{"compound": "the gas-phase reaction Ti(hmds)(OMe)3 → Ti(OMe)3 + hmds", "system": "hmds: bis(trimethylsilyl)amido", "method": "CCSD(T)//PBE0-D3(BJ)", "remark": "not checked against measurements", "enthalpy of bond dissociation at 298 K [kJ/mol]": 392.1}
{"compound": "reaction Ta(N(CH3)2)3(NH2)* → Ta(HN(CH3)2)(N(CH3)2)2(NH)* on N-terminated ε-TaN(10-11)", "method": "rev-vdW-DF2", "remark": "this method puts whole depositions too far uphill", "reaction energy for separately adsorbed reactants and products [eV]": -0.19}
{"compound": "anosovite-type Ta₃N₅", "system": "Ruᵢ center", "method": "HSE06", "remark": "a lower state may be missing; a charge may not be stable; a further charge may be stable; this method missed its lab check", "upper limit of the stable charge-state range [e]": 5}
{"compound": "clean TiN (100) facet", "system": "MoCl5 adsorbed on a full inhibitor layer of trimethoxy(phenyl)silane (bound by SiPh(OMe)3 → SiC8H11O2* + CH3O*; 1.1 per nm²), supercell area 1.78 nm², p_gas = 10 Pa", "method": "transition-state theory on rev-vdW-DF2//r2SCAN+rVV10", "remark": "not checked against measurements; its electronic state is in doubt; with estimated vibrations", "log10 of the equilibrium fractional coverage by the intact molecule at 400 °C, ignoring reactions": 0.0}
{"compound": "gas-phase dissociative electron attachment e⁻ + Ti(OMe)3 → Ti(OMe)2⁻ + OCH3", "method": "r2SCAN-D4//ωB97X-D3(BJ)", "remark": "not checked against measurements", "thermodynamic threshold energy at 0 K [eV]": 4.21}
{"compound": "one Cd atom on free-standing monolayer 1H-WS2 with one S vacancy in the upper face", "method": "r2SCAN+rVV10", "remark": "not checked against measurements; assumes that the spin changes freely", "top-to-bottom penetration barrier (E_b) from the as-landed adsorbed state [eV]": 6.84, "bottom-to-top penetration barrier (E_b) from the as-landed adsorbed state [eV]": 6.73}
{"compound": "underdense amorphous InGaZnO₄ of density 5.24 g/cm³", "system": "Zn atom (bonded to 5 O; 2.59 Å from the defect) at interstitial H (charge -1; as a hydroxyl; nearest metals Zn at 2.3 Å, Zn at 2.6 Å, In at 2.9 Å, In at 3.0 Å and In at 3.3 Å)", "method": "r2SCAN", "remark": "not checked against measurements; a learned potential made the glass; metals trap two of the electrons, and in HSE06 such forms are almost never as stable as charge +1; without the cell's charged background, about 0.2 eV higher per unit of positive charge; with the core hole its sign may differ", "Zn 1s BE shift (initial state only) vs. mean Zn BE of the defect-free film [eV]": 0.23, "change in the atom's initial-state Zn 1s binding energy on introducing the defect [eV]": -0.20}
{"compound": "single Ru adatom at an Ge-decorated B step of Ru(0001) (triangular microfacet, Ge in every third edge site)", "method": "transition-state theory on r2SCAN+rVV10 with PBEsol's prefactor", "remark": "this method missed its lab check on barriers; the adatom is metastable, as it's lower once it enters or rearranges the surface; the program warned about an electronic state; functionals disagree on its spin; the slab's magnetism may be an artefact; the added element's arrangement is assumed", "k_terrace per path for hopping (T = 25 °C) [s⁻¹]": 64, "k_terrace per path for hopping (T = 100 °C) [s⁻¹]": 9200, "k_terrace per path for hopping (T = 250 °C) [s⁻¹]": 2.7e+06, "k_terrace per path for hopping (T = 400 °C) [s⁻¹]": 6.1e+07}